Computed values

| Formula | Symmetry | System | Theory | Remark | Result |
|---|---|---|---|---|---|
| ScPS$_{4}$ | P$\bar{1}$ | (001) biaxial strain, ε = -2.25% | r2SCAN+D3(BJ) | - | hole effective mass m$_{h}$* harmonically averaged over directions 1.182 mₑ; strain energy 6.459 meV per atom; mean in-plane normal stress in the tension-positive convention -2.108 GPa |
| BeCdZnSe$_{3}$ | Imm2 | - | DFT-PBEsol | - | hole effective mass m$_{h}$* harmonically averaged over directions 0.264 mₑ; Hill shear modulus 26.20 GPa; Young's modulus E in the Hill approximation 69.19 GPa; Poisson's ratio (Voigt–Reuss–Hill average) 0.320; longitudinal sound velocity v$_{l}$ (polycrystalline) 4.333 km/s |
| PbCd$_{2}$S$_{3}$ | C2/c | - | r2SCAN-L | - | hole effective mass m$_{h}$* harmonically averaged over directions 0.364 mₑ |
| C$_{40}$H$_{24}$S$_{2}$ | P$\bar{1}$ | at 2 GPa | rVV10 | doubtful | hole effective mass m$_{h}$* harmonically averaged over directions 0.678 mₑ |
| TaO$_{2}$ | I4$_{1}$/a | - | mBEEF | - | hole effective mass m$_{h}$* harmonically averaged over directions 2.345 mₑ |
| GeSe$_{2}$ | I$\bar{4}$2d | at 6 GPa | DFT-r2SCAN | - | hole effective mass m$_{h}$* harmonically averaged over directions 0.331 mₑ |
| RbLiCuAs | P21/m | +3% biaxial strain in the (001) plane, other dimensions held | GLLB-SC | - | hole effective mass m$_{h}$* harmonically averaged over directions 1.412 mₑ |
| SrBiF$_{5}$ | Immm | - | DFT-r2SCAN | - | hole effective mass m$_{h}$* harmonically averaged over directions 0.671 mₑ |
| C$_{3}$H$_{7}$NO$_{2}$ | P$\bar{1}$ | at 2 GPa | rVV10 | doubtful: two programs disagree under rVV10 | hole effective mass m$_{h}$* harmonically averaged over directions 3.743 mₑ |
| LuGaB$_{2}$O$_{6}$ | R$\bar{3}$ | (0001) biaxial strain, ε = +3% | DFT-r2SCAN | - | hole effective mass m$_{h}$* harmonically averaged over directions 2.139 mₑ; mean in-plane normal stress in the tension-positive convention 11.20 GPa |
| RbKC$_{2}$O$_{2}$ | Cmcm | uniaxially strained by -1.5% along [010] | DFT-r2SCAN | doubtful | hole effective mass m$_{h}$* harmonically averaged over directions 2.548 mₑ |
| In$_{4}$Al$_{2}$P$_{3}$As$_{3}$ | P3m1 | in the unit cell of In$_{4}$Ga$_{2}$P$_{3}$As$_{3}$ | DFT-PBEsol | - | hole effective mass m$_{h}$* harmonically averaged over directions 0.121 mₑ; Hill shear modulus 32.59 GPa; Young's modulus E in the Hill approximation 83.99 GPa; elastic constant C$_{11}$ 116.3 GPa; elastic constant C$_{12}$ 44.56 GPa |
| ZnSiO3 | Pnma | on the lattice of ZnGeO3 | DFT-PBEsol | - | hole effective mass m$_{h}$* harmonically averaged over directions 1.962 mₑ; median optical transition energy 9.731 eV |
| Ga$_{5}$N$_{3}$As$_{2}$ | C2 | - | r2SCAN+D3(BJ)-ATM+SOC | - | hole effective mass m$_{h}$* harmonically averaged over directions 0.239 mₑ |
| SnPb$_{2}$TeO$_{4}$Br$_{2}$ | Amm2 | (100) biaxial strain, ε = +2.4% | DFT-PBEsol | - | hole effective mass m$_{h}$* harmonically averaged over directions 1.056 mₑ; strain energy 6.445 meV per atom; mean in-plane normal stress in the tension-positive convention 2.074 GPa |
| SrO$_{2}$ | C2/c | [010]–[001] shear strain: +1.5% | MS-B86bl | doubtful: the differences between the cells may be largely numerical noise or rounding | hole effective mass m$_{h}$* harmonically averaged over directions 1.724 mₑ |
| Ga$_{3}$Al$_{4}$As$_{4}$Sb$_{3}$ | R3m | - | DFT-PBEsol | - | hole effective mass m$_{h}$* harmonically averaged over directions 0.128 mₑ |
| C$_{14}$H$_{12}$Br$_{4}$ | P$\bar{1}$ | - | r2SCAN+D3(BJ)-ATM | doubtful | hole effective mass m$_{h}$* harmonically averaged over directions 1.986 mₑ |
| MgHgZn2TeSe3 | Cm | - | DFT-r2SCAN | - | hole effective mass m$_{h}$* harmonically averaged over directions 0.282 mₑ |
| SrAg$_{2}$S$_{2}$ | I4$_{1}$/amd | - | vdW-DF-cx | - | hole effective mass m$_{h}$* harmonically averaged over directions 0.489 mₑ |
| C$_{7}$H$_{5}$Br$_{2}$NO$_{2}$ | P$\bar{1}$ | - | r2SCAN+rVV10 | - | hole effective mass m$_{h}$* harmonically averaged over directions 2.601 mₑ |
| Rb2LiAuH6 | I4/mmm | +1% uniaxial strain along [100], other dimensions held | DFT-PBEsol | doubtful | hole effective mass m$_{h}$* harmonically averaged over directions 0.770 mₑ |
| Sr$_{4}$Sn$_{3}$O$_{10}$ | I4/mmm | +2.4% (100) biaxial strain, out-of-plane dimension fixed | DFT-r2SCAN | - | hole effective mass m$_{h}$* harmonically averaged over directions 1.322 mₑ; mean in-plane normal stress in the tension-positive convention 7.542 GPa |
| InAlAs2 | P3m1 | - | WC | - | hole effective mass m$_{h}$* harmonically averaged over directions 0.108 mₑ |
| C$_{14}$H$_{12}$F$_{4}$I$_{2}$N$_{2}$ | P2$_{1}$/c | - | r2SCAN+D3(BJ) | doubtful: two programs disagree under rVV10 | hole effective mass m$_{h}$* harmonically averaged over directions 3.106 mₑ |
| C$_{3}$I$_{3}$N$_{3}$ | R$\bar{3}$c | - | DFT (LDA) | doubtful | hole effective mass m$_{h}$* harmonically averaged over directions 1.117 mₑ |
| Mg$_{4}$Zn$_{3}$O$_{7}$ | R$\bar{3}$m | (0001) biaxial strain, ε = -1% | DFT (LDA) | - | hole effective mass m$_{h}$* harmonically averaged over directions 1.147 mₑ |
| BaScAgSe$_{3}$ | P2$_{1}$/m | - | DFT-PBEsol | - | hole effective mass m$_{h}$* harmonically averaged over directions 0.404 mₑ |
| MgCdO$_{2}$ | Pmmn | - | BEEF-vdW | - | hole effective mass m$_{h}$* harmonically averaged over directions 1.381 mₑ |
| Zn$_{2}$LaBiO$_{6}$ | R$\bar{3}$ | [11$\bar{2}$0]–[1$\bar{1}$00] shear strain: +1.8% | DFT-PBEsol | doubtful | hole effective mass m$_{h}$* harmonically averaged over directions 1.490 mₑ |
| LiIn$_{5}$S$_{4}$Se$_{4}$ | P$\bar{4}$2m | - | OFR2 | - | hole effective mass m$_{h}$* harmonically averaged over directions 0.464 mₑ |
| monoclinic AlNbO$_{4}$ | C2/m | - | DFT-PBEsol | - | hole effective mass m$_{h}$* harmonically averaged over directions 2.817 mₑ |